DFT results

At the ωB97M-V/SMD//B3LYP-D4 level, the TS of water-induced Sn–O bond cleavage in Sn(OH)3–OSn(OH)3, a SnO2 cluster model, in aqueous solution (4 further explicit waters, in pure water, hydrolysis; at this point: Sn-O breaks and H transfer) shows a Sn(central)–O(leaving) Wiberg index of 0.14, a partial charge on the central Sn from IAO population analysis of 1.96 e and an IAO atomic charge on the departing O atom of -0.69 e.